Computed values

We ran r²SCAN+rVV10 on Pb₂InCl₅ in I4/mcm and found that its frequency of the strongest Raman line is 209 cm⁻¹, its scattering efficiency of the strongest Raman line above 50 cm⁻¹ is 632.2 10⁻⁹ per cm and steradian, its scattering efficiency of all the Raman lines above 50 cm⁻¹, longitudinal ones aside is 1669.7 10⁻⁹ per cm and steradian, its share of the strongest Raman line in the area of all above 50 cm⁻¹, longitudinal ones aside is 38 % and its highest vibration at Γ, without the longitudinal shift is 218 cm⁻¹. We ran r2SCAN on K2LiCuSi4 in Ama2 and found that its frequency of the strongest Raman line is 399 cm⁻¹, its scattering efficiency of the strongest Raman line above 50 cm⁻¹ is 18369.2 10⁻⁹ per cm and steradian, its scattering efficiency of all the Raman lines above 50 cm⁻¹, longitudinal ones aside is 52882.9 10⁻⁹ per cm and steradian, its share of the strongest Raman line in the area of all above 50 cm⁻¹, longitudinal ones aside is 35 % and its highest vibration at Γ, without the longitudinal shift is 494 cm⁻¹.